Simulation summary

compound, system, theory, remark, result
free-standing (011) slab of nonpolar orthorhombic (Pbcn) ZrO₂ with 12 cation layers, "Miller indices referred to a 5.0 × 5.6 × 5.2 Å cell, clean surface", r²SCAN+rVV10, "not checked against measurements; the Pbcn crystal isn't quite a minimum; the film left that phase as it relaxed, and what it became depends on the search", "mean bond length in cation layer 1 (counted from the surface, mean of both faces) 2.038 Å; mean bond length in cation layer 2 (counted from the surface, mean of both faces) 2.120 Å; mean bond length in cation layer 3 (counted from the surface, mean of both faces) 2.127 Å; mean bond length in cation layer 4 (counted from the surface, mean of both faces) 2.125 Å; mean bond length in cation layer 5 (counted from the surface, mean of both faces) 2.129 Å; mean bond length in cation layer 6 (counted from the surface, mean of both faces) 2.125 Å"
isolated slab with 6 metal-atom layers built from bulk ferroelectric Pca21 HfO₂ in the (001) orientation, "P along c, 1 F⁻ adsorbed on the P+ surface and 1 F substituting for O on the P− surface per 26 Å²", r²SCAN+rVV10, not checked against measurements, mean bond length in cation layer 1 (counted from the polarization's positive face) 2.059 Å; mean bond length in cation layer 2 (counted from the polarization's positive face) 2.139 Å; mean bond length in cation layer 3 (counted from the polarization's positive face) 2.132 Å; mean bond length in cation layer 4 (counted from the polarization's positive face) 2.132 Å; mean bond length in cation layer 5 (counted from the polarization's positive face) 2.133 Å; mean bond length in cation layer 6 (counted from the polarization's positive face) 2.086 Å
isolated slab with 12 metal-atom layers built from bulk ferroelectric Pca21 Hf₀.₅Zr₀.₅O₂ in the (100) orientation, "polar axis along c, alternating Hf and Zr planes, clean surfaces", r²SCAN+rVV10, not checked against measurements, mean bond length in cation layer 1 (counted from the polarization's positive face) 2.053 Å; mean bond length in cation layer 2 (counted from the polarization's positive face) 2.116 Å; mean bond length in cation layer 3 (counted from the polarization's positive face) 2.132 Å; mean bond length in cation layer 4 (counted from the polarization's positive face) 2.137 Å; mean bond length in cation layer 5 (counted from the polarization's positive face) 2.138 Å; mean bond length in cation layer 6 (counted from the polarization's positive face) 2.139 Å